First-principles data

Calculations on ZnLiRuZr₃ (space group I4/mmm) with LDA (remark: doubtful: it includes the strain energy of another functional's geometry) yield an energy of mixing from Zr3RuZn2 and Zr3RuLi2 in the P4/mmm structure of -40.99 meV/atom.